First-principles data

formula	symmetry	case	method	remark	result
HgSnSe₂	Pmmn	-	DFT (LDA)	-	electronic density of states near the Fermi level (within about 0.2 eV) 0.063 states/eV per atom
Nb₂SrCa₂BaO₉	P-3m1	-	DFT (PBEsol)	doubtful: the cell and its end members may not have kept one structure	alloy formation enthalpy from the P-3m1 parent compounds Ba₃SrNb₂O₉ and Ca₃SrNb₂O₉ -0.839 meV atom⁻¹
Ba2Rh4Ge2AsP	Amm2	-	PET-OMAD-S (machine-learned potential)	-	bulk modulus B_0 76 GPa
BaAs₂Bi	C2/m	-	DFT (PBEsol)	-	ΔH_f -0.5 eV/atom
Ga4PAsSb2	R3m	at 6 GPa	DFT (r2SCAN)	-	electronic density of states near the Fermi level (within about 0.2 eV) 0.014 states/eV per atom
CuIrSc	Cmcm	-	DFT (r2SCAN)	-	electronic density of states near the Fermi level (within about 0.2 eV) 0.483 states/eV per atom
Fe5Ir	Cmmm	-	DFT (PBEsol)	-	computed E_gap 0.0 eV
B2 MnPd	Pm-3m	+1% biaxial strain in the (110) plane	HISS	not the ground state	net magnetic moment μ 2.4 μ_B/atom